Simulation summary

Formula & Space group & System & Theory & Remark & DOS within ~0.2 eV of E$_{F}$ [states/eV per atom] \\
\hline
(001) ZrTi$_{4}$N$_{5}$ surface & I4/m & 4.3 Å film & DFT (r2SCAN) & - & 0.459 \\
LiGa3 & Pm-3m & (111) surface, 9.3 Å film & SCAN & doubtful & 0.341 \\
HfNbS$_{4}$ & P2/m & isolated sheet, 2 layers & PBE+D3(BJ) & - & 0.411 \\
Si$_{3}$C & - & (11$\bar{2}$0)-oriented slab, about 8 Å thick & DFT-PBEsol & - & 0.293 \\
(110) TiSi surface & Fm$\bar{3}$m & 5.4 Å film & DFT-PBE & - & 0.824 \\
CoNi2Si6 & P-3m1 & (11-20) surface, 3.8 Å film & DFT (LDA) & doubtful & 0.480 \\
(010) VWSi$_{4}$ surface & Cmmm & 3.9 Å film & DFT-PBE & - & 1.183 \\
(11$\bar{2}$0) TaNbC$_{2}$ surface & R$\bar{3}$m & 6.3 Å film & DFT-PBEsol & - & 0.414 \\